Calculated properties

According to DFT (r2SCAN), MgNi₂Ga₃ (space group Cmcm) has an absolute value of the nuclear quadrupole coupling constant of nickel of 7.26 MHz and a highest Ni NQR frequency of 3.90 MHz.